RPBE predicts that Zr at the Σ13 (510)[001] symmetric tilt grain boundary in fcc Cu (one solute atom per 0.98 nm²) (remark: the same calculation in r2SCAN missed its lab check) has a segregation energy from a substitutional site in bulk Cu (negative if bound) (most stable site) of -1.50 eV.
GGA-PBEsol gives Os segregant at the coincidence interface between Cu(111) and β-Si3N4(0001) (0.50 nm² of interface per solute atom, surface cell ratio 9:1, relative rotation 0°, residual Si3N4 strain -0.3% / -0.3%) (remark: not checked against measurements; an idealized interface, with no sites tried inside the Si3N4) a segregation energy from a substitutional site in bulk Cu (negative if bound) (most stable site) of -0.39 eV.
GGA-PBEsol predicts that Y at the coincidence interface of Cu(111) with Al-terminated α-Al2O3(0001) (one solute atom per 0.72 nm², matched at 13:4 surface cells, rotated by 13.9°, Al2O3 strained by -4.2% and -4.2%) (remark: not checked against measurements; an idealized interface, with no sites tried inside the Al2O3; the cell's two interfaces act on each other across the thin layer; a lower, rearranged form isn't counted) has a segregation energy from a substitutional site in bulk Cu (negative if bound) (most stable site) of -3.38 eV.
RPBE predicts that Pt at the coincidence-type interphase boundary between (111)-oriented Cu and (0001)-oriented, Ta-terminated trigonal Ta2N (0.72 nm² of interface per solute atom, surface cell ratio 13:9, relative rotation 13.9°, residual Ta2N strain -1.2% / -1.2%) (remark: not checked against measurements; an idealized interface, with no sites tried inside the Ta2N) has a segregation energy from a substitutional site in bulk Cu (negative if bound) (most stable site) of -0.35 eV.
r²SCAN gives Sc solute at the Cu(111)∥bcc-Ta(110) CSL interface (substitutional solute, most open Cu site, 0.78 nm² of interface per solute atom, 14:10 commensurate surface cells, in-plane rotation 10.2°, tantalum strained 3.1% and -2.7%) (remark: not checked against measurements; an idealized interface, with no sites tried inside the Ta) a segregation energy from a substitutional site in bulk Cu (negative if bound) of -0.01 eV.
RPBE predicts that Mg at the coincidence boundary between Cu (111) and hexagonal wurtzite AlN (000-1) terminated by N (0.72 nm² of interface per solute atom, surface cell ratio 13:9, relative rotation 13.9°, residual AlN strain -2.2% / -2.2%) (remark: not checked against measurements; an idealized interface, with no sites tried inside the AlN; the cell's two interfaces act on each other across the thin layer) has a segregation energy from a substitutional site in bulk Cu (negative if bound) (most stable site) of -1.58 eV.
GGA-PBEsol gives Mn at the Cu(111)/Mo(110) coincidence interface (areal solute density 1/1.11 nm⁻², commensurate 10:8 surface cells, θ = 5.3°, ε(Mo) = 0.3%, -1.7%) (remark: not checked against measurements; an idealized interface, with no sites tried inside the Mo) a segregation energy from a substitutional site in bulk Cu (negative if bound) (most stable site) of -0.22 eV.